crystal, space group, theory, volume [Å³ per atom]
LiPdF3, R3c, r2SCAN, 12